At the GGA-PBEsol level, a Cl_S center (next to 2 Pb and 4 Sn) in orthorhombic SnPbS2 (space group Pmmm) (1 in 12) shows a cell parameter a of 4.175 Å, a unit-cell edge length b of 5.847 Å, a cell length c of 12.28 Å, a mean dopant-site bond length (CN = 6) of 3.038 Å and an atomic volume change ΔΩ/Ω0 of 1.655 %. According to r2SCAN meta-GGA, a Ru_Be center in bromellite (beryllium oxide) (25% Ru) has a cell parameter a of 2.731 Å, a cell length c of 4.933 Å, a mean dopant-site bond length (CN = 4) of 2.051 Å and an atomic volume change ΔΩ/Ω0 of 15.84 %. According to GGA-PBEsol, a Sb_Se center (3-fold site) in rhombohedral Ti4MnSe8 (space group R-3m) (1 in 16) has a cell parameter a of 7.000 Å, a cell length c of 18.79 Å, a mean dopant-site bond length (CN = 3) of 2.794 Å and an atomic volume change ΔΩ/Ω0 of 0.226 %. According to r2SCAN meta-GGA, a Ba_K center in monoclinic KInP (space group C2/m) (1 in 12) has a cell parameter a of 10.94 Å, a unit-cell edge length b of 4.327 Å, a cell length c of 7.618 Å, a mean dopant-site bond length (CN = 4) of 3.247 Å and an atomic volume change ΔΩ/Ω0 of 1.092 %. At the r2SCAN meta-GGA level, a Mo_Si center in Ti3C2Si MAX phase (1 in 8) shows a cell parameter a of 3.059 Å, a cell length c of 17.82 Å, a mean dopant-site bond length (CN = 6) of 2.734 Å and an atomic volume change ΔΩ/Ω0 of 0.232 %. At the GGA-PBEsol level, tetragonal SrAg2GaGe (space group I4mm) shows a cell parameter a of 4.478 Å, a cell length c of 10.44 Å, a density of 7.067 g cm⁻³, a mean nearest-neighbour distance of 2.719 Å and a shortest interatomic distance of 2.478 Å. According to HSE06 hybrid DFT, monoclinic Ba2SrCaS4 (space group P2/m) has a cell parameter a of 7.512 Å, a unit-cell edge length b of 4.338 Å, a cell length c of 7.540 Å and a ∠(a, c) of the conventional cell of 109.4 °. At the r2SCAN meta-GGA level, a Ga_Ge center (site 1 of 2) in tetragonal La8Ge5Bi (space group I-4) (1 in 10) shows a cell parameter a of 9.496 Å, a cell length c of 9.469 Å, a mean dopant-site bond length (CN = 8) of 3.275 Å and an atomic volume change ΔΩ/Ω0 of 0.237 %.